Computed values

According to harmonic transition-state theory on RPBE//rev-vdW-DF2, the elementary step NH3(ads) + F(ads) → NH2(ads) + HF(ads) on C54-TiSi2(131) (Si/Ti termination, axes a < b < c) has a log10 of the forward rate constant in s⁻¹ at 200 °C, per site at unit coverages of -5.9, a log10 of the forward rate constant in s⁻¹ at 300 °C, per site at unit coverages of -2.5, a log10 of the forward rate constant in s⁻¹ at 400 °C, per site at unit coverages of -0.2 and a log10 of the reverse reaction rate per site in s⁻¹ at unit coverages and 300 °C of 12.5.

According to rev-vdW-DF2, the reaction Ru(hfac)2(CO)2* → Ru(CF3C(O)CC(CF3)O)(hfac)(CO)2* + H* on Ru(0001) precovered with 5.0 O per nm² (1.59 nm² cell, hfac: hexafluoroacetylacetonate) (remark: the barrier may be too high, as the path starts above the reactants' lowest state) has a C-H bond length in the transition state (breaking bond) of 1.72 Å, a ν‡ (magnitude of the imaginary frequency, fixed slab) of 869 1/cm, a total net Bader charge of the adsorbed species in the TS geometry of -1.66 e and a ZPE correction to Ea,fwd of -0.19 eV.

According to LAK ΔSCF on r2SCAN geometries, a Zn atom (with a share of the trapped electrons; neighbours O at 1.94, 2.10 and 2.14 Å; nearest metal Zn at 2.42 Å; 1.59 Å from the defect) at an O vacancy (charge 0; the missing O was bonded to 1 Ga and 2 Zn; nearest metals Zn at 1.6 Å, Zn at 1.6 Å, Ga at 2.4 Å, Zn at 2.7 Å and Zn at 2.8 Å) in amorphous Ga-Zn oxide (Ga:Zn = 1:5) (remark: not checked against measurements; a learned potential made the glass) has a ΔEB(Zn 2p) with respect to the pristine-film Zn average of -0.31 eV.

At the LDA level, layered hexagonal AlN co-doped with 8.33 cat% Mg and 8.33 cat% Si, held flat (lattice-matched in plane to wurtzite (0001), biaxially strained by -1%, one SQS supercell (Al40Mg4Si4N48)) (remark: not checked against measurements) shows a lattice constant a of 3.063 Å and a lattice parameter c of 4.415 Å.

At the HSE06 on r2SCAN geometries level, an O atom (bonded to 2 Ga and 1 Zn; 3.89 Å from the defect) at an O vacancy with one H 2.6 Å away (charge -1; as H on metal; the missing O was bonded to 3 Ga; the metals nearest to the vacant site are Ga at 1.4 Å, Ga at 1.6 Å, Ga at 2.2 Å, Ga at 3.4 Å and Zn at 3.4 Å) in non-crystalline Ga-Zn oxide of metal composition Ga:Zn = 2:1 (remark: such values missed their lab check; a learned potential made the glass; metals trap two of the electrons) shows a nuclear quadrupole coupling constant C_Q of ¹⁷O of 6.22 MHz.

At the r2SCAN level, tetragonal TiO2 [#136] (rutile-type, (110)[001] shear, all other stress components relaxed) (remark: past the first instability in r2SCAN) shows an interatomic distance of the most elongated Ti-O neighbor pair at 3.5% applied shear strain of 1.983 Å, an interatomic distance of the most elongated Ti-O neighbor pair at 7% applied shear strain of 1.991 Å, an interatomic distance of the most elongated Ti-O neighbor pair at 10.5% applied shear strain of 2.004 Å, an interatomic distance of the most elongated Ti-O neighbor pair at 14% applied shear strain of 2.024 Å, an interatomic distance of the most elongated Ti-O neighbor pair at 17.5% applied shear strain of 2.053 Å and an interatomic distance of the most elongated Ti-O neighbor pair at 21% applied shear strain of 2.095 Å.

According to r2SCAN+rVV10, the band of the W-O stretch of O bonded to Mo and three W (mixed with the antisymmetric W-O stretch of O bonded to Mo and three W; antisymmetric Mo-O stretch of O bonded to Mo and three W; the 3rd highest in wavenumber of 3 such; one mode per cell) at the reacting site after the step MoO2Cl* → MoO2* + Cl* (earlier: MoO2Cl2 dissociates at its bond to Cl) on bare W(110) (1.1 nm² cell) (remark: such values missed their lab check in r2SCAN+rVV10; other bonds also changed, which the equation doesn't show; the product may have lower forms) has a vibrational frequency in the harmonic approximation of 319 1/cm.

According to r2SCAN on HSE06 geometries, a cobalt-on-silicon substitution (Co(Si)) in zinc blende SiGe (an ordered alloy, charge 0, spin 1/2, about C3v symmetry, nucleus: Ge with 3 Si at 2.39 to 2.41 Å and 1 Co at 2.40 Å, 2.4 Å from the atom with the most spin, mean of 3 alike) (remark: may be spin-contaminated) has a site spin magnetisation (Voronoi-cell integration) of -0.089 electrons.

According to RPBE//rev-vdW-DF2, N2O adsorbed on the Mo(110) surface with 2.3 preadsorbed acetylacetonate ligands per nm² (1.75 nm² cell, acac: acetylacetonate) (remark: the same calculation in rev-vdW-DF2 missed its lab check on clean surfaces; the layer rearranges into a higher form than its reference, and a lower one may exist; an adsorbed state may be short-lived; it may split as it lands; the layer has a lower arrangement that the search missed) has an adsorption energy ΔE_ads (exothermic negative) of -1.52 eV.

According to r2SCAN+rVV10//rev-vdW-DF2, the dissociation of adsorbed SiCl4 into adsorbed SiCl3 and adsorbed Cl on the Si-terminated (111) surface of NiSi2 precovered with 5.2 Cl per nm² (cell cross-section 1.15 nm^2) (remark: not checked against measurements) has a reaction energy with each species adsorbed separately of -0.31 eV.

According to RPBE at r2SCAN's lattice, Mg on Si's site next to interstitial F in 4H-SiC [P63mc] (4H polytype, charge +1, C1 but nearly Cs symmetry, local vibrational mode: the highest of 5, mostly of atoms other than the defect's F and Mg, in a phonon gap) (remark: its lab check passed, but had no case like this; the ground state's spin is unsure) has a vibrational frequency in the harmonic approximation of 686 1/cm.

According to r2SCAN on HSE06 geometries, an arsenic-on-gallium substitution (As(Ga)) in β-Ga2O3 [#12] (charge +1, spin 1/2, on the Ga site with 4 O at a mean 1.84 Å, about Cs symmetry, nucleus: Ga with 4 O at 1.83 to 1.86 Å, 5.89 Å from the atom with the most spin) (remark: this charge is never the stable one) has a ⁶⁹Ga quadrupole coupling constant of 14.0 MHz and a site spin magnetisation (Voronoi-cell integration) of 0.003 electrons.

According to rev-vdW-DF2, an ordered monolayer of the thiol C2H6S (R-SH → RS* + ½ H2, R = ethyl) on pristine (111) facet of Ir (grafting density 4.49 molecules/nm², 2 per simulation cell) (remark: this kind of calculation missed its lab check; such changes were mostly too negative) has a work function shift ΔΦ on coating of -2.12 eV.

At the r2SCAN with semicore states level, an O atom (bonded to 1 In and 2 Ga at 1.84 to 2.18 Å) in non-crystalline In–Ga–Zn oxide with [In]:[Ga]:[Zn] = 2:3:1 (defect-free quenched configuration #7) (remark: such values missed their lab check; a learned potential made the glass) shows a nuclear quadrupole coupling constant C_Q of ¹⁷O of 5.80 MHz.

At the ωB97X-D3(BJ) level, gaseous BBr(CH2CH3)2 shows a μ_tot of 1.91 D.

At the LAK on r2SCAN geometries level, an O atom (bonded to 3 In; 3.91 Å from the defect) at an O vacancy holding one H (charge +1; as H on metal; the missing O was bonded to 3 In; nearest metals In at 2.1 Å, In at 2.3 Å, In at 2.4 Å, Zn at 3.1 Å and In at 3.8 Å) in non-crystalline In-Zn oxide of metal composition In:Zn = 5:1 (remark: such values missed their lab check; a learned potential made the glass) shows a nuclear quadrupole coupling constant C_Q of ¹⁷O of 3.21 MHz.

According to r2SCAN, an O atom (bonded to 2 In and 2 Zn; 3.59 Å from the defect) at interstitial H (charge +1; as a hydroxyl; nearest metals Zn at 2.5 Å, In at 2.6 Å, In at 2.6 Å, In at 2.7 Å and In at 3.1 Å) in non-crystalline In-Zn oxide of metal composition In:Zn = 1:1 (remark: not checked against measurements; a learned potential made the glass; includes a lasting rearrangement of the glass; without the cell's charged background, about 0.2 eV higher per unit of positive charge; with the core hole its sign may differ) has an initial-state oxygen 1s core-electron binding energy minus its mean value in the film without defects of -0.09 eV and a change in the atom's initial-state O 1s binding energy on introducing the defect of 0.46 eV.

According to r2SCAN, interstitial Ag at the 90° Shockley partial in cubic Si [#227] (Burgers vector 1/6⟨112⟩, line along ⟨110⟩, glide plane (111), core structure: glide set, with the double-period reconstruction, one defect per 15.4 Å of line) has a shortest interatomic distance to Ag at the core in charge state +1 of 2.50 Å, a Löwdin Q(Ag), core site, charge state +1 of 0.78 e, a separation between the most favourable binding site and the centre of the dislocation core in charge state +1 of 1.5 Å and an excess Voronoi cell volume in the defect-free core at its preferred segregation site (charge state +1) of 1.7 %.

At the HSE06 (relaxed in HSE06) level, an O vacancy holding one H in amorphous In-Sn oxide (In:Sn = 9:1) (remark: a learned potential made the glass; not checked against measurements) shows a site-to-site standard deviation of the H incorporation energy into the vacancy from H2 gas, per H, q = 0 (empty) and q = +1 (filled), EF at the CBM of 0.29 eV and a site-to-site standard deviation of the H incorporation energy into the vacancy from H2 gas, per H, q = +2 (empty) and q = +1 (filled), EF at the CBM of 0.34 eV.

According to HSE06 ΔSCF on r2SCAN+rVV10 geometries, a surface O atom (bonded to 3 Al; accepting an H bond from O; 2.4 Å below the adsorbate-free surface's top heavy atom) beside intact adsorbed MeOH on OH-terminated α-Al2O3(0001) with terminal and bridging OH densities of 5.1 and 5.1 nm⁻², respectively (θ = 0.73 nm⁻²) (remark: a bond of the surface opens) has a binding energy Eb of the oxygen 1s level with respect to the vacuum level of the surface without adsorbates (calibrated to one measured line) of 536.38 eV and a ΔBE(O 1s) vs. the substrate peak of -0.11 eV.

According to ωB97M-V//r2SCAN+rVV10, the reaction Co(N2H4)* + 2 Cl* → Co vacancy + CoCl2(N2H4)(g) at a top Co atom (originally bonded to 5 Cl) on CoCl2(10-14) (1.49 nm^2 surface supercell) (remark: not checked against measurements) has an energy to desorb the etch product of 3.06 eV.

According to B2GP-PLYP-D3(BJ)//ωB97X-D3(BJ), the gas-phase dissociation MoCl5(thf) → MoCl5 + THF (thf: tetrahydrofuran) (remark: not checked against measurements) has an energy required to break the bond at T = 0 K of 0.98 eV.

At the HSE06 on r2SCAN geometries level, the 4H polytype of SiC (P6₃mc) in which beryllium occupies 1.56% of the silicon sites (7.6×10²⁰ dopants per cm³) (dopants: neutral and periodic, site: hexagonal, neighbors: 4 C, lattice: undoped r2SCAN, site symmetry: 3m, SOC: off) (remark: not checked against measurements) shows a computed band gap of the pristine host of 3.136 eV.

According to r2SCAN ΔSCF, an O atom (of a hydroxyl; neighbours Ga at 1.94 Å (which has 3 O), Zn at 2.10 Å (4 O), Zn at 2.12 Å (4 O); H at 0.981 Å; 0.98 Å from the defect) at interstitial H (charge -1; as a hydroxyl; nearest metals Zn at 2.4 Å, Zn at 2.5 Å, Ga at 2.6 Å, Zn at 2.7 Å and Ga at 3.2 Å) in non-crystalline Ga-Zn oxide of metal composition Ga:Zn = 1:2 (remark: a learned potential made the glass; the structure isn't a minimum in HSE06; metals trap two of the electrons, and in HSE06 such forms are almost never as stable as charge +1; includes a lasting rearrangement of the glass; without the cell's charged background, about 0.2 eV higher per unit of positive charge) has a ΔEB(O 1s) with respect to the pristine-film O average of 1.36 eV.